* tetragonal (P42/nmc) ZrO2 with La on 12.5% of the cation sites and compensating vacancies on 3.12% of the O sites, stress-free, one quasi-random Zr28La4O62 cell: DFT (PBEsol) (remark: not checked against measurements) shortest edge of the pseudocubic cell 5.143 Å, middle edge of the pseudocubic cell 5.147 Å, longest edge of the pseudocubic cell 5.192 Å
* thermal ALD of Al3Ta on Al-terminated Al3Ta(110) from Ta((CH3)3CN)(N(CH3)2)3, then AlCl3, then H2, doses: 10 Pa for 2 s then 100 Pa for 10 s then 100 Pa for 10 s, with 5 s purges: a mean-field microkinetic model on optB88-vdW//rev-vdW-DF2 (worse than guessing on published processes) (remark: this model missed its lab check; growth from the precursor alone may be false; the model has no sink for the precursor's carbon, so any that stays limits growth; some by-products' volatility is assumed; saturation is unsure, as dense layers rebuild the surface; no growth of Al3Ta, with solid AlN favoured; that may be false, as this functional puts deposition too far uphill; not yet steady) net Al growth per cycle (200 °C) -0.021 atoms/nm², net Ta growth per cycle (200 °C) 0.00 atoms/nm²